Computed values

crystal  symmetry  system  theory  remark  result  expt.
Ce3AlC  Pm-3m  Sn substituting for Al, 1 in 8  MS0  -  density of states within about 0.4 eV of the Fermi level 1.127 states/eV per atom; spin polarisation near the Fermi level 45.97 %; net spin moment of the cell 20.16 μB; largest spin moment on one atom 0.702 μB  -
intermetallic Zr₅AlSn₃  P6₃/mcm  Pb atom occupying an Al lattice site (PbAl), substitution level 1/4  r²SCAN+SOC  -  substitution energy 0.65 eV  -
KAuC2  P4/mmm  (110) surface, 6.0 Å film  HSE06  -  calculated smallest direct gap 3.338 eV  -
intermetallic HfRhNi₄  F-43m  Pt atom occupying a Rh lattice site (PtRh), substitution level 1/4  HSE06  -  density of states within about 0.4 eV of the Fermi level 0.598 states/eV per atom  -
MnNi2Al3  -  (110) film, about 8 Å thick, with Ga for the outermost Al  HSE06  -  density of states within about 0.2 eV of the Fermi level 0.268 states/eV per atom; spin polarisation near the Fermi level 0.84 %; largest spin moment on one atom 3.972 μB  -
intermetallic SrAu₁₀Zn₂  P-1  neutral Au interstitial (Auᵢ), 26-site supercell, all Δμ = 0 relative to the elemental phases  HSE06  doubtful: it includes the strain energy of another functional's geometry  formation energy 1.42 eV  -
tin titanium oxide (Sn₂TiO₄)  P4₂/mbc  P atom occupying a Sn lattice site (PSn), substitution level 1/8  revPBE0  -  calculated gap between filled and empty levels 0.000 eV  -
Pt₄Hf₂Mg₂SbAs₃  C2  -  r²SCAN  -  energy of mixing from MgHfPt2Sb2 and MgHfPt2As2 in the I-42d structure 12.88 meV/atom  -
lithium zinc gallium selenide (LiZn₂GaSe₄)  I-42m  neutral missing Se atom (VSe), 40-site supercell, all Δμ = 0 relative to the elemental phases  r²SCAN+D4  doubtful: it includes the strain energy of another functional's geometry  formation energy 3.36 eV  -
silver gallium antimonide (Ag₈Ga₂Sb)  C2/m  -  r²SCAN  doubtful: the k-mesh, or the interpolation on it, may be too coarse  density of states within about 0.4 eV of the Fermi level 0.293 states/eV per atom  -
Li6NCl3  P-3m1  neutral Li vacancy (next to 3 Li and 3 N), 40-atom cell  HSE06  -  calculated widest gap near the Fermi level 2.802 eV; calculated gap between filled and empty levels 0.000 eV; net spin moment of the cell 1 μB; largest spin moment on one atom 0.355 μB  -
intermetallic Pd₂AuZn₆  P-62m  -  PET-OMAD-S (machine-learned potential)  without LO-TO splitting  highest zone-center phonon frequency 205 cm⁻¹  -
intermetallic Mn₆IrCo  P-6m2  Zn atom occupying a Co lattice site (ZnCo), substitution level 1/6  r²SCAN+rVV10  -  density of states within about 0.4 eV of the Fermi level 1.006 states/eV per atom  -
Nb₂CN  P3m1  -  HSE06  -  calculated band gap 0.00 eV  -
B20 iron monosilicide  -  Sn atom occupying a Fe lattice site (SnFe), doped with 12.5% tin  LDA  doubtful: the moment doesn't fit the electron count, so bands are partly filled on this k-mesh  net spin moment of the cell 1.803 μB; largest spin moment on one atom 0.409 μB  -
Ag₂GeS₃  Cc  -  HSE06  -  formation energy -0.31 eV per atom  Ag2GeS3 (Cmc21): formation enthalpy = -198 kJ/mol (298 K, EMF)